β-Si3N4(0001) surface with 6.0 NH2 and 6.0 NH groups per nm², N atom (in C4H14N3Ti; bonded to 2 H and Ti; donating an H bond to N) of the adsorbed product of the step N-Ti(NMe2)3* + NH3 → N-Ti(NH2)(NMe2)2* + HNMe2 (earlier: Ti(NMe2)4 binds at N-H and loses NMe2 as HNMe2), adsorption density 0.67 nm⁻² by r²SCAN on r²SCAN+rVV10 geometries (remark: the product may have lower forms) => ground-state partial charge on N from Bader analysis -1.38 e, final-state partial charge on N from Bader analysis, including the charge of the core hole -1.28 e, adsorbate Bader electron gain in the core-hole state (overstates charge transfer) 0.17